Simulation summary

rhombohedral PtZr3S8 (space group R-3m); PBE; elastic constant C13 17.40 GPa; elastic constant C33 65.30 GPa; elastic constant C44 16.32 GPa; Poisson's ratio (Hill average) 0.253; longitudinal speed of sound in a polycrystal 3.923 km/s; transverse speed of sound in a polycrystal 2.256 km/s
δ-WN (space group P-6m2); PBEsol; elastic constant C13 282.7 GPa; elastic constant C33 752.0 GPa; elastic constant C44 128.1 GPa; Poisson's ratio (Hill average) 0.304; longitudinal speed of sound in a polycrystal 6.305 km/s; transverse speed of sound in a polycrystal 3.344 km/s
W3MoO8 (space group P-6m2); r2SCAN+rVV10; elastic constant C13 13.36 GPa; elastic constant C33 62.23 GPa; elastic constant C44 13.71 GPa; Poisson's ratio (Hill average) 0.262
trigonal SnPb2I6 (space group P-3m1); r2SCAN+rVV10; elastic constant C13 9.12 GPa; elastic constant C33 19.41 GPa; elastic constant C44 6.66 GPa; Poisson's ratio (Hill average) 0.285